Simulation summary

formula	method	remark	result
single Ir adatom at a B step (with a triangular microfacet) of fcc Co(111)	transition-state theory on r2SCAN+rVV10 with RPBE's prefactor	this method missed its lab check on barriers; the adatom is metastable, as it's lower once it enters or rearranges the surface	rate per path of hopping along the step's foot (25 °C) 290000 s⁻¹; rate per path of hopping along the step's foot (100 °C) 6.6e+06 s⁻¹; rate per path of hopping along the step's foot (250 °C) 2.3e+08 s⁻¹; rate per path of hopping along the step's foot (400 °C) 1.6e+09 s⁻¹
isolated Pd(ads) at step B (triangular microfacet) of Ag(111)	transition-state theory on RPBE with r2SCAN+rVV10's prefactor	the same calculation in r2SCAN+rVV10 missed its lab check on barriers	rate per path of hopping along the step's foot (25 °C) 4.1e+06 s⁻¹; rate per path of hopping along the step's foot (100 °C) 5.6e+07 s⁻¹; rate per path of hopping along the step's foot (250 °C) 1.1e+09 s⁻¹; rate per path of hopping along the step's foot (400 °C) 5.9e+09 s⁻¹
single niobium adatom at an A-type step, with its square microfacet, on Ni(111)	transition-state theory on r2SCAN+rVV10 with RPBE's prefactor	this method missed its lab check on barriers; the adatom is metastable, as it's lower once it enters or rearranges the surface	rate per path of hopping along the step's foot (25 °C) 1.2e+07 s⁻¹; rate per path of hopping along the step's foot (100 °C) 1.4e+08 s⁻¹; rate per path of hopping along the step's foot (250 °C) 2.5e+09 s⁻¹; rate per path of hopping along the step's foot (400 °C) 1.2e+10 s⁻¹
isolated Sn(ads) at step B (triangular microfacet) of Zn(0001)	transition-state theory on PBEsol with r2SCAN+rVV10's prefactor	the same calculation in r2SCAN+rVV10 missed its lab check on barriers	rate per path of hopping along the step's foot (25 °C) 1.7e+09 s⁻¹; rate per path of hopping along the step's foot (100 °C) 6.5e+09 s⁻¹; rate per path of hopping along the step's foot (250 °C) 3e+10 s⁻¹